{"compound": "aminated m-HfO2(001) (3.8 μ-NH2 nm⁻², 3.8 μ-OH nm⁻²)", "system": "F atom (bonded to Mo; accepting an H bond from N, accepting an H bond from O; one of 4 alike) of intact adsorbed MoF6, coverage 0.95 per nm²", "method": "HSE06 ΔSCF on r2SCAN+rVV10 geometries", "remark": "its lab check passed, but had no case like this; the surface is metastable, as it has a lower form; at best metastable, as a reacted form is lower", "binding energy Eb of the fluorine 1s level with respect to the vacuum level of the surface without adsorbates (calibrated to one measured line) [eV]": 689.60}